Computed values

When a substitutional Au impurity at the Zr site in zirconium disilicide (ZrSi2) (space group Cmcm, orthorhombic) is calculated with r2SCAN meta-GGA, the net Bader charge of gold is -0.98 e, the magnetic moment on the Au atom is 0 μB, the relaxation volume ΔV_rel is 5.4 Å^3 and the shortest Au-Si interatomic distance is 2.35 Å. When P_In point defect close to the Al2O3/InP(001) interface, In-terminated on the InP side (interface 1 (Al2O3 on the upper cation-terminated (001) face of InP), 0.9 Å into InP, bonded to 2 O + 2 P) is calculated with HISS (remark: one site in one model; a metastable level in HSE06; a charge may be bound only by the small cell; the same calculation in HSE06 missed its lab check), the (+2/+1) charge transition level above the VBM of InP is 1.55 eV.